Calculated properties

Within r2SCAN+D3(BJ), triclinic C28H30O2S2 (P-1, No. 2) is found to have an effective mass of electrons of 1.78 m0.

CoF2 (Pa-3) (spins up-up-down-down) was studied in r2SCAN meta-GGA (remark: doubtful: the cells may be in different spin or electronic states, so their differences needn't come from the stated change), where its ΔE with respect to the parallel-spin start equals -405.2 meV per Co atom.